Computed values

We ran RPBE//rev-vdW-DF2 on the reaction MoO2F* → MoO2* + F* on Mo(110) precovered with 7.1 C per nm² (1.12 nm² cell) (remark: the surface itself rearranges; the layer rearranges into a higher form than its reference, and a lower one may exist; the layer has a lower arrangement that the search missed; the barrier may be too high, as the path starts above the reactants' lowest state; the search may have missed a lower arrangement of the layer; may include a further rebuilding of the surface; DFT didn't follow the whole path) and found that its reverse activation barrier from the separately adsorbed products is 1.93 eV.

When the H_i-N_i defect pair in cubic Al (Fm-3m) (periodic simulation cell of 108 sites) is calculated with r²SCAN (remark: not checked against measurements), the binding energy (of the most stable configuration found, positive if they attract) is 0.176 eV.

When Rh(acac)(CO)2 adsorbed on Rh(111) precovered with 3.8 NH per nm² (1.57 nm² cell, acac: acetylacetonate) is calculated with RPBE//rev-vdW-DF2 (remark: the same calculation in rev-vdW-DF2 missed its lab check on clean surfaces), the adsorption energy (negative if bound) is -0.24 eV and the change in adsorption energy from the clean surface (positive if weaker) is 0.43 eV.

When F_O in amorphous In-Ga-Zn-O (In:Ga:Zn = 1:3:2) (O site with initial bond lengths O–Ga 1.86, 1.87, 2.19 Å and O–In 2.30 Å, Fermi level at the CBM, chemical potentials from ½F2 and ½O2) is calculated with r²SCAN (remark: a learned potential made the glass; not checked against measurements; one site in one model), the formation energy (charge +1) is -0.62 eV.

We ran PW6B95-D3(BJ)//ωB97X-D3(BJ) on the gas-phase oxygen transfer Ir(C2H4)Cp + N2O → IrO(C2H4)Cp + N2 (remark: the same calculation in ωB97M-V missed its lab check on activation energies; spin-contaminated) and found that its activation enthalpy at 298 K (from separated reactants, singlet path) is 33.5 kJ/mol.

We ran r²SCAN on an O atom (bonded to 1 In, 1 Ga and 1 Zn; 3.79 Å from the defect) at interstitial H (charge -1; as a hydroxyl; nearest metals Zn at 2.3 Å, Zn at 2.5 Å, In at 2.8 Å, In at 2.8 Å and Zn at 2.9 Å) in amorphous In-Ga-Zn oxide (In:Ga:Zn = 3:1:2) (remark: such values missed their lab check; a learned potential made the glass; it may ionize in a larger cell; metals trap two of the electrons, and in HSE06 such forms are almost never as stable as charge +1) and found that its quadrupole coupling C_Q of ¹⁷O is -4.92 MHz and its field-gradient asymmetry η is 0.86.

We ran r2SCAN + Landauer transport on the Σ59 (553)[1-10] symmetric tilt grain boundary in CsCl-type RuAl (remark: this method missed its lab check on pure metals' clean boundaries) and found that its specific resistance is 1.08 fΩ m², its mean electron reflection probability is 60.0 % and its Landauer conductance per area is 0.5542 ×10¹⁵ S/m².

We ran HSE06 on r2SCAN geometries on an O atom (bonded to 4 Zn at 1.88 to 2.06 Å) in InGaZnO4 (amorphous, low density, 5.24 g/cm³) (no defects, quench #5) (remark: such values missed their lab check; a learned potential made the glass) and found that its quadrupole coupling C_Q of ¹⁷O is 1.13 MHz.

When one Sb atom on a free-standing InSe monolayer missing one Se atom from its upper face (initial adsorption site, atom arriving from below) is calculated with r2SCAN+rVV10, the Bader charge of Sb is 0.27 e, the Hirshfeld moment of Sb is 0.77 μB, the net spin moment is 1 μB, the shortest Sb-Se distance is 2.56 Å and the shortest Sb-In distance is 2.79 Å.

When Cl on O's site in a stack of amorphous HfO2 between TiN(001) electrodes with 5.2 more O per nm² (9.6 Å from the electrode's outer plane at interface 1, in the amorphous HfO2, at a site bonded to 4 Hf, 8.6×10¹³ per cm²) is calculated with LAK (remark: one site in one model), the charge state at the electrode's Fermi level is 1 e, the number of Bader electrons that the electrode gains from the defect is 0.34 and the Bader charge of the Cl atom is -0.72 e.

When the (10-15)[1-210] symmetric tilt grain boundary in hcp Ru is calculated with PBEsol + Landauer transport (remark: the same calculation in r2SCAN missed its lab check), the specific resistance is 0.697 fΩ m², the mean electron reflection probability is 54.7 % and the Landauer conductance per area is 0.7846 ×10¹⁵ S/m².

We ran r2SCAN+rVV10 on one N2 molecule in porous organosilicate glass (SiCOH) with two methyl groups to three Si (modelled as Si27C18O45H54) (at one cell's lowest site, centred 3.05 Å from the nearest atom of the undisturbed glass, closest contact N to H 2.83 Å) (remark: not checked against measurements; the glass is a bond-switching model) and found that its solution energy (from the free gas, negative if bound) is -0.18 eV and its zero-point correction to the solution energy is 0.02 eV.